Calculated properties

amorphous indium-gallium oxide (1:5 In:Ga), O atom (bonded to 2 In and 2 Ga at 1.83 to 2.27 Å), defect-free, quenched sample 5; LAK on r2SCAN geometries (remark: such values missed their lab check; a learned potential made the glass); ¹⁷O QCC (C_Q): -2.75 MHz
amorphous In-Zn oxide (In:Zn = 2:1), O atom (bonded to 3 In and 1 Zn; 3.86 Å from the defect) at interstitial H (charge +1; as a hydroxyl; nearest metals Zn at 2.3 Å, In at 2.6 Å, In at 2.7 Å, In at 2.7 Å and In at 2.8 Å); r2SCAN (remark: such values missed their lab check; a learned potential made the glass; the structure isn't a minimum in HSE06; the sign means little, as η is near 1); ¹⁷O QCC (C_Q): -1.14 MHz; η_Q: 0.98
amorphous In-Ga-Zn-O (In:Ga:Zn = 2:3:1), O atom (bonded to 3 Ga at 1.87 to 1.98 Å), defect-free, quenched sample 5; r2SCAN with semicore states (remark: such values missed their lab check; a learned potential made the glass); ¹⁷O QCC (C_Q): 3.96 MHz
amorphous In-Ga-Zn-O (In:Ga:Zn = 2:1:3), O atom (of a hydroxyl; neighbours Zn at 2.05 Å (which has 4 O), In at 2.16 Å (5 O), In at 2.51 Å (6 O); H at 0.988 Å; 0.99 Å from the defect) at two interstitial H from a split H2 (charge 0; as one H on metal and a hydroxyl; the metals nearest to either H are Zn at 1.7 Å, Zn at 1.8 Å, Zn at 2.2 Å, In at 2.6 Å and In at 2.8 Å); LAK on r2SCAN geometries (remark: such values missed their lab check; a learned potential made the glass); ¹⁷O QCC (C_Q): -4.89 MHz; η_Q: 0.39